| crystal | symmetry | case | functional | remark | result |
|---|---|---|---|---|---|
| zinc-blende BAs | - | vanadium incorporated on the B sublattice, spin-polarized, total moment 2 μB at charge state 0 and 3 μB at charge state -1, not the lowest-energy structure but a metastable one at charge state -1 | DFT-r2SCAN | one charge would lose its carrier to a band; such barriers missed their lab check, and real ones can be far lower | electron capture barrier Eb (classical, CCD, initial charge state q = 0) 0.10 eV; Marcus barrier for electron capture in charge state 0 0.09 eV; Marcus activation energy for hole capture by the defect in charge state -1 2.07 eV |
| zinc-blende SiC | - | Co(Si) defect, overall spin moment 4 μB when the defect charge is -1, 3 μB when it is -2 | HISS | the spin is unsure; such barriers missed their lab check, and real ones can be far lower | electron capture barrier Eb (classical, CCD, initial charge state q = -1) 0.15 eV; Marcus barrier for electron capture in charge state -1 0.14 eV |
| monoclinic ZrO2 | - | Se(O) defect, O site with 3 Zr ligands, mean bond length 2.09 Å, net spin moment 0 μB when the charge is 0 and 1 μB when it is -1 | DFT-HSE06 | from an extrapolated curve; such barriers missed their lab check, and real ones can be far lower | electron capture barrier Eb (classical, CCD, initial charge state q = 0) 0.07 eV; Marcus barrier for electron capture in charge state 0 0.09 eV |
| monoclinic Ga2O3 | - | P(O) defect, on the O site with 4 Ga neighbours at a mean 2.01 Å, and after taking an electron on the O site with 3 Ga neighbours at a mean 1.87 Å, net spin 0 μB at charge +7 and 1 μB at charge +6 | DFT-r2SCAN | it has rearranged away from the named sites; the same atoms are lower as another defect; one charge is never the lowest (negative U); an unsure charge correction; one vibration describes it poorly; from an extrapolated curve; such barriers missed their lab check, and real ones can be far lower | electron capture barrier Eb (classical, CCD, initial charge state q = +7) 0.01 eV; Marcus barrier for electron capture in charge state +7 0.00 eV |
| InGaZnO4 | P2/m | V(Zn)–N(O) complex, with an ordered cation distribution, O site with local environment 2 Ga + 2 Zn, mean neighbour distance 1.99 Å, net spin moment 1 μB when the charge is +2 and 2 μB when it is +1, in a metastable geometry when it is +2 | HISS | the same atoms are lower as another defect; from an extrapolated curve; such barriers missed their lab check, and real ones can be far lower | electron capture barrier Eb (classical, CCD, initial charge state q = +2) 0.01 eV |
| α-GaN | - | V(Ga)–Mg(Ga) complex, spin-polarized, total moment 0 μB at charge state 0 and 1 μB at charge state -1, not the lowest-energy structure but a metastable one at charge state -1 | HISS | from an extrapolated curve; such barriers missed their lab check, and real ones can be far lower | classical activation energy for hole capture at charge -1, from the CC diagram 0.30 eV |
| monoclinic HfO2 | P21/c | Si on Hf's site next to W on Hf's site, net spin 2 μB at charge 0 and 1 μB at charge -1, in a metastable form at charge -1 | DD-r2SCAN | from an extrapolated curve; such barriers missed their lab check, and real ones can be far lower | electron capture barrier Eb (classical, CCD, initial charge state q = 0) 0.00 eV |
| ZrSiO4 | I41/amd | La on Zr's site, net spin 1 μB at charge 0 and 0 μB at charge -1 | DFT-r2SCAN | depends on the cell's size; less sure for a partly filled level; from an extrapolated curve; such barriers missed their lab check, and real ones can be far lower | classical activation energy for hole capture at charge -1, from the CC diagram 0.04 eV; Marcus activation energy for hole capture by the defect in charge state -1 0.04 eV |
| hexagonal BN | - | N(B) defect, overall spin moment 1 μB when the defect charge is +1, 0 μB when it is 0 | DFT-r2SCAN | from an extrapolated curve; such barriers missed their lab check, and real ones can be far lower | classical activation energy for hole capture at charge 0, from the CC diagram 0.09 eV |
| wurtzite AlN | P63mc | Sr on Al's site, net spin 3 μB at charge +2 and 2 μB at charge +1, in a metastable form at charge +1 | HISS | the spin is unsure; such barriers missed their lab check, and real ones can be far lower | classical activation energy for hole capture at charge +1, from the CC diagram 0.01 eV; Marcus activation energy for hole capture by the defect in charge state +1 0.01 eV |
| MgO | Fm-3m | Li(Mg) defect, overall spin moment 1 μB when the defect charge is 0, 0 μB when it is -1 | HISS | from an extrapolated curve; such barriers missed their lab check, and real ones can be far lower | classical activation energy for hole capture at charge -1, from the CC diagram 0.04 eV; Marcus activation energy for hole capture by the defect in charge state -1 0.06 eV |
| ZB GaAs | - | V(As)–Zn(Ga) complex, spin-polarized, total moment 1 μB at charge state +1 and 0 μB at charge state 0, not the lowest-energy structure but a metastable one at charge state 0 | DFT-HSE06 | one charge is never the lowest (negative U); one vibration describes it poorly; such barriers missed their lab check, and real ones can be far lower | classical activation energy for hole capture at charge 0, from the CC diagram 0.18 eV |
| β-Si3N4 | P63/m | Mg on Si's site next to interstitial H, net spin 1 μB at charge 0 and 0 μB at charge -1, in a metastable form at charge -1 | HISS | from an extrapolated curve; such barriers missed their lab check, and real ones can be far lower | classical activation energy for hole capture at charge -1, from the CC diagram 0.05 eV |
| alpha-quartz SiO2 | P3221 | H(i)–P(Si) complex, overall spin moment 0 μB when the defect charge is +2, 1 μB when it is +1 | HISS | it has rearranged away from the named sites; one charge is never the lowest (negative U); the pair isn't bound at some charges; one vibration describes it poorly; from an extrapolated curve; such barriers missed their lab check, and real ones can be far lower | electron capture barrier Eb (classical, CCD, initial charge state q = +2) 0.02 eV; Marcus barrier for electron capture in charge state +2 0.01 eV; Marcus activation energy for hole capture by the defect in charge state +1 0.00 eV |
| bixbyite In2O3 | Ia-3 | Sn on In's site next to a vacancy of In, on the In site with 6 O neighbours at a mean 2.18 Å and the In site with 6 O neighbours at a mean 2.19 Å, net spin 2 μB at charge +2 and 1 μB at charge +1 | DD-r2SCAN | the host also self-traps holes; from an extrapolated curve; such barriers missed their lab check, and real ones can be far lower | classical activation energy for hole capture at charge +1, from the CC diagram 0.00 eV |
| rutile TiO2 | P42/mnm | Cu on Ti's site, net spin 2 μB at charge -1 and 1 μB at charge -2 | HISS | depends on the cell's size; from an extrapolated curve; such barriers missed their lab check, and real ones can be far lower | electron capture barrier Eb (classical, CCD, initial charge state q = -1) 1.60 eV |
| zinc-blende GaP | F-43m | Os on Ga's site, net spin 0 μB at charge +1 and 1 μB at charge 0 | HISS | from an extrapolated curve; such barriers missed their lab check, and real ones can be far lower | electron capture barrier Eb (classical, CCD, initial charge state q = +1) 1.75 eV |
| α-quartz GeO2 | P3121 | Al on Ge's site, net spin 2 μB at charge +1 and 1 μB at charge 0, in a metastable form at charge +1 | DFT-HSE06 | a real capture probably passes through an excited state; from an extrapolated curve; such barriers missed their lab check, and real ones can be far lower | classical activation energy for hole capture at charge 0, from the CC diagram 0.07 eV; Marcus activation energy for hole capture by the defect in charge state 0 0.07 eV |
| zinc-blende InP | - | Cr(In) defect, overall spin moment 2 μB when the defect charge is +1, 3 μB when it is 0 | HISS | may be a broken-symmetry spin state; from an extrapolated curve; such barriers missed their lab check, and real ones can be far lower | electron capture barrier Eb (classical, CCD, initial charge state q = +1) 2.31 eV |
| zinc-blende CdTe | F-43m | Zr on Cd's site, net spin 0 μB at charge +2 and 1 μB at charge +1 | DFT-r2SCAN | such barriers missed their lab check, and real ones can be far lower | electron capture barrier Eb (classical, CCD, initial charge state q = +2) 0.07 eV; Marcus barrier for electron capture in charge state +2 0.07 eV; classical activation energy for hole capture at charge +1, from the CC diagram 0.34 eV; Marcus activation energy for hole capture by the defect in charge state +1 0.30 eV |
| α-Al2O3 | - | Pt(i) defect, spin-polarized, total moment 1 μB at charge state -1 and 0 μB at charge state -2, not the lowest-energy structure but a metastable one at charge state -1 | DFT-r2SCAN | one charge is never the lowest (negative U); one vibration describes it poorly; such barriers missed their lab check, and real ones can be far lower | electron capture barrier Eb (classical, CCD, initial charge state q = -1) 0.26 eV; Marcus barrier for electron capture in charge state -1 0.23 eV; classical activation energy for hole capture at charge -2, from the CC diagram 2.03 eV; Marcus activation energy for hole capture by the defect in charge state -2 0.33 eV |
| C-type Y2O3 | - | Fe(Y) defect, Y site with 6 O ligands, mean bond length 2.28 Å, net spin moment 5 μB when the charge is 0 and 4 μB when it is -1 | DFT-HSE06 | such barriers missed their lab check, and real ones can be far lower | electron capture barrier Eb (classical, CCD, initial charge state q = 0) 0.29 eV; Marcus barrier for electron capture in charge state 0 0.26 eV |
| tetragonal SrTiO3 | I4/mcm | Re on Ti's site, net spin 0 μB at charge +3 and 1 μB at charge +2 | HISS | depends on the cell's size; may include a distortion of the host itself; from an extrapolated curve; such barriers missed their lab check, and real ones can be far lower | electron capture barrier Eb (classical, CCD, initial charge state q = +3) 0.14 eV |
| diamond cubic Si | Fd-3m | Bi on Si's site next to C on Si's site, net spin 1 μB at charge 0 and 0 μB at charge -1 | HISS | such barriers missed their lab check, and real ones can be far lower | electron capture barrier Eb (classical, CCD, initial charge state q = 0) 0.00 eV; Marcus barrier for electron capture in charge state 0 0.00 eV; Marcus activation energy for hole capture by the defect in charge state -1 2.08 eV |